Calculations on a regular As-As bond near the interface of Al2O3 on As-terminated In0.5Ga0.5As(001) (1.2 Å into the In0.5Ga0.5As from interface 2, the lower As-terminated (001) face of In0.5Ga0.5As against Al2O3, total charge 0, reaction: among the atoms of As-As + HF, a step that breaks As-H, As-As and Al-F and forms As-As, As-H, Al-O, Al-F, O-Al and Al-F) with HISS (remark: one path at one site in one model; a more direct path may be much lower; not checked against measurements) yield a ΔE_TS vs. neutral site + HF(g) of 0.46 eV.